Task: estimate the r²SCAN result for YPtZn intermetallic in Pnma, orthorhombic.
Answer: states at the Fermi level per eV per atom of its element (Y 4d) 0.73, states at the Fermi level per eV per atom of its element (Pt 5d) 0.15 and states at the Fermi level per eV per atom of its element (Zn 3d) 0.008

Q: What does r²SCAN give for CaLa2Pt4Ge3 in P-4m2?
A: The states at the Fermi level per eV per atom of its element (Ca 3d) is 0.24, the states at the Fermi level per eV per atom of its element (La 5d) is 0.69, the states at the Fermi level per eV per atom of its element (La 4f) is 0.11, the states at the Fermi level per eV per atom of its element (Pt 5d) is 0.31, the states at the Fermi level per eV per atom of its element (Ge 4s) is 0.046 and the states at the Fermi level per eV per atom of its element (Ge 4p) is 0.51.

Task: estimate the r²SCAN result for Ca$_2$CuAu$_3$Ge$_4$ (calcium copper gold germanide) in P-4m2, tetragonal.
Answer: states at the Fermi level per eV per atom of its element (Ca 3d) 0.24, states at the Fermi level per eV per atom of its element (Cu 3d) 0.16, states at the Fermi level per eV per atom of its element (Au 5d) 0.11, states at the Fermi level per eV per atom of its element (Ge 4s) 0.055 and states at the Fermi level per eV per atom of its element (Ge 4p) 0.44

Q: What does r²SCAN give for TiIrSi (titanium iridium silicide) in P-62m, hexagonal?
A: The states at the Fermi level per eV per atom of its element (Ti 3d) is 1.17, the states at the Fermi level per eV per atom of its element (Ir 5d) is 0.42 and the states at the Fermi level per eV per atom of its element (Si 3p) is 0.15.

Task: estimate the r²SCAN result for Ca3Ni2Sn3 in C2/m.
Answer: states at the Fermi level per eV per atom of its element (Ca 3d) 0.29, states at the Fermi level per eV per atom of its element (Ni 3d) 0.62, states at the Fermi level per eV per atom of its element (Sn 5s) 0.050 and states at the Fermi level per eV per atom of its element (Sn 5p) 0.60

Q: What does r²SCAN give for Cr5Te2Se6 in C2/m?
A: The states at the Fermi level per eV per atom of its element (Cr 3d) is 0.28, the states at the Fermi level per eV per atom of its element (Te 5s) is 0.009, the states at the Fermi level per eV per atom of its element (Te 5p) is 0.40 and the states at the Fermi level per eV per atom of its element (Se 4p) is 0.29.

Task: estimate the r²SCAN result for Y$_3$Cu intermetallic in Immm, orthorhombic.
Answer: states at the Fermi level per eV per atom of its element (Y 4d) 1.01 and states at the Fermi level per eV per atom of its element (Cu 3d) 0.15

Task: estimate the r²SCAN result for BaCaAu intermetallic in P2$_1$/c, monoclinic.
Answer: states at the Fermi level per eV per atom of its element (Ba 5d) 0.96, states at the Fermi level per eV per atom of its element (Ca 3d) 0.46 and states at the Fermi level per eV per atom of its element (Au 5d) 0.028

Q: What does r²SCAN give for Y$_3$NiAl intermetallic in Pnma, orthorhombic?
A: The states at the Fermi level per eV per atom of its element (Y 4d) is 0.85, the states at the Fermi level per eV per atom of its element (Ni 3d) is 0.43 and the states at the Fermi level per eV per atom of its element (Al 3p) is 0.54.

Task: estimate the r²SCAN result for SrGe$_2$ (strontium digermanide) in P6$_3$mc, hexagonal.
Answer: states at the Fermi level per eV per atom of its element (Sr 4d) 0.070, states at the Fermi level per eV per atom of its element (Ge 4s) 0.022 and states at the Fermi level per eV per atom of its element (Ge 4p) 0.050

Task: estimate the r²SCAN result for Mg2Ir2Si3 in C2/m.
Answer: states at the Fermi level per eV per atom of its element (Ir 5d) 0.23 and states at the Fermi level per eV per atom of its element (Si 3p) 0.21

Q: What does r²SCAN give for Ba$_3$Au$_2$ intermetallic in P-3m1, trigonal?
A: The states at the Fermi level per eV per atom of its element (Ba 5d) is 0.74 and the states at the Fermi level per eV per atom of its element (Au 5d) is 0.030.